First-principles data

compound  case  method  remark  result
aqueous Si-O hydrolysis of low-k OSG (cluster model Si(CH3)(OH)2-OSiH3)  neat H₂O, associative path, 6 added explicit H₂O  PBE0-D3(BJ)/SMD//B3LYP-D4  this method missed its lab check; the change with temperature is unreliable  decadic logarithm of the Eyring–Polanyi rate per bond in s⁻¹ at 80 °C in neat water -2.5; decadic logarithm of the Eyring–Polanyi rate per bond in s⁻¹ at 160 °C in neat water -1.7
baddeleyite (ZrO2)  vacancy–Sr complex (V_O–Sr_Zr), charge -1, spin 1/2, on the O site with 3 Zr at a mean 2.09 Å, about C1 symmetry, nucleus: Zr with 7 O at 2.04 to 2.29 Å, 3.53 Å from the atom with the most spin  PBEsol on HSE06 geometries  not checked against measurements  quadrupole interaction constant eQV_zz/h for zirconium-91 -22.0 MHz